Computed values

crystal	space group	theory	near-Fermi-level density of states (DOS, window half-width ≈ 0.4 eV) [states/eV per atom]
Sc3Zn2In	P4/mmm, No. 123	mBEEF	0.687